DFT results

Q: What does r²SCAN give for a defect pair of an aluminum dopant on a zinc site and a nitrogen dopant on a selenium site (AlZn–NSe) in zinc-blende SeZn (charge 0, C3v symmetry, local vibrational mode: the highest of 4, shared by the defect's Al and N)?
A: The harmonic ¹⁴N → ¹⁵N isotope shift for the defect N atom is -17.2 1/cm.

Task: estimate the r²SCAN result for a defect pair of a carbon dopant on an oxygen site and the hydrogen interstitial (C_O–Hᵢ) in orthorhombic HfO₂ (space group Pca2₁) (charge +3, at a 3-fold site of O, C1 symmetry, local vibrational mode: the 3rd highest of 5, a bend or wag of H across its bond to C).
Answer: harmonic vibrational frequency shift on substituting ¹³C for the defect's ¹²C -8.5 1/cm

Task: estimate the r²SCAN result for a defect pair of a boron dopant on a gallium site and the fluorine interstitial (B_Ga–Fᵢ) in wurtzite GaN (charge -1, C3v symmetry, local vibrational mode: the 7th highest of 7, in a phonon gap) (remark: its lab check passed, but had no case like this).
Answer: isotopic shift Δν in the harmonic approximation (¹⁰B relative to ¹¹B at the B atom of the defect) 2.5 1/cm and change in harmonic vibrational frequency upon ¹⁵N labeling of one ¹⁴N located 2.16 Å from the F of the defect -1.5 1/cm

Q: What does r²SCAN give for a defect pair of a phosphorus dopant on a silicon site and the hydrogen interstitial (P_Si–Hᵢ) in 3C-CSi (3C polytype, charge 0, C3v symmetry, local vibrational mode: the 4th highest of 4 found about its light atoms, mostly of atoms other than the defect's H and P, in a phonon gap) (remark: its lab check passed, but had no case like this; the defect has a further local mode, which wasn't calculated)?
A: The harmonic wavenumber shift on replacing ¹²C with ¹³C at a neighboring site 1.90 Å from the defect P atom is -16.1 1/cm.

Q: What does r²SCAN give for Al on In's site next to Si on In's site in bixbyite In2O3 (space group Ia-3) (charge +1, C1 symmetry, local vibrational mode: the 4th highest of 8 found about its light atoms, mainly a stretch of O-Si) (remark: its lab check passed, but had no case like this; the structure may be metastable in r2SCAN; the defect has a further local mode, which wasn't calculated)?
A: The Δω_harm (²⁸Si→³⁰Si at defect Si) is -4.9 1/cm and the harmonic isotopic shift on replacing ¹⁶O with ¹⁸O at a site 1.70 Å from the defect's Si is -12.3 1/cm.